First-principles data

MgSe₅Zn₄ in R3m, rhombohedral; PBEsol; ε(0): 9.7
Ti2VSi3 in Amm2, -1.6% biaxial strain in the (100) plane; PBEsol; theoretical bandgap energy: 0.00 eV
Hg₂Rb₂SnTe₄ in C2/m, monoclinic; r2SCAN; theoretical bandgap energy: 0.40 eV
La4Au2Zn3Ag3 in Fmm2; r2SCAN (remark: without LO-TO splitting); highest-frequency Γ mode without LO–TO splitting: 173 cm^-1
SSc₂ in P-3m1, trigonal, [1-100] axis strained by +3.6%, remaining dimensions unchanged; PBEsol; density of electronic states g(E) within roughly 0.2 eV on either side of the Fermi level: 1.012 states/eV per atom; Fermi velocity averaged over the Fermi surface: 2.190 10⁵ m/s; E(ε) − E(0): 11.54 meV/atom; uniaxial stress (tension positive): 4.776 GPa
OS₂SbY in P4/nmm, tetragonal; rVV10; frequency of the lowest Γ-point optical mode (negative values denote imaginary frequencies): -135.4 cm^-1
GaPd₇ in Fm-3m, cubic; GFN1-xTB (tight binding) (remark: without LO-TO splitting); highest-frequency Γ mode without LO–TO splitting: 212 cm^-1
CsHF₂ (cesium hydrogen fluoride) in R-3m, rhombohedral; vdW-DF; heat of formation: -2.46 eV per atom; vs measured: CsHF2 (I4/mcm): formation enthalpy -923.8 kJ/mol (single crystal, 298 K)